| Compound | Space group | System | Theory | Remark | Result |
|---|---|---|---|---|---|
| tetragonal titanium trialuminide (Al₃Ti) | I4/mmm | freestanding 1.58-nm-diameter nanowire oriented along the [100] direction, D0₂₂ structure, 48 atoms per repeat, Al₃₆Ti₁₂, 300 K, current along the wire axis | PBEsol on rescaled r²SCAN geometries | not checked against measurements; functionals differ widely on its moments | ballistic Landauer conductance 9.40 G₀; ballistic conductance per unit cross-sectional area 0.372 ×10¹⁵ S/m²; conductance per unit cross section relative to bulk in the ballistic limit 0.677; conductivity relative to bulk at the same constant relaxation time 0.294; percentage of ballistic conductance carried by majority-spin electrons 52 % |
| tetragonal diplatinum silicide (Pt₂Si) | I4/mmm | freestanding 0.45-nm-diameter nanowire oriented along the [100] direction, wire stoichiometry Pt₂Si₂, 4 atoms in the 1D unit cell, temperature 300 K, axial current flow | PBEsol + non-self-consistent spin-orbit coupling on rescaled r²SCAN geometries | not checked against measurements | ballistic conductance for a Fermi level shift of -0.2 eV 2.20 G₀; ballistic conductance for a Fermi level shift of -0.1 eV 1.75 G₀; ballistic conductance for a Fermi level shift of +0.1 eV 1.83 G₀; ballistic conductance for a Fermi level shift of +0.2 eV 1.99 G₀ |
| cubic AlMo₃ | Pm3̄n | freestanding 0.97-nm-diameter nanowire oriented along the [100] direction, wire stoichiometry Al₆Mo₁₈, 24 atoms in the 1D unit cell, temperature 300 K, axial current flow | PBEsol on rescaled r²SCAN geometries | not checked against measurements; functionals differ widely on its moments | ballistic conductance for a Fermi level shift of -0.2 eV 5.58 G₀; ballistic conductance for a Fermi level shift of -0.1 eV 5.47 G₀; ballistic conductance for a Fermi level shift of +0.1 eV 5.83 G₀; ballistic conductance for a Fermi level shift of +0.2 eV 7.38 G₀ |
| orthorhombic titanium disilicide (TiSi₂) | Cmcm | freestanding 0.78-nm-diameter nanowire oriented along the [001] direction, wire stoichiometry Ti₄Si₈, 12 atoms in the 1D unit cell, temperature 300 K, axial current flow | PBEsol on rescaled r²SCAN geometries | not checked against measurements | ballistic conductance for a Fermi level shift of -0.2 eV 3.52 G₀; ballistic conductance for a Fermi level shift of -0.1 eV 3.53 G₀; ballistic conductance for a Fermi level shift of +0.1 eV 3.17 G₀; ballistic conductance for a Fermi level shift of +0.2 eV 3.44 G₀ |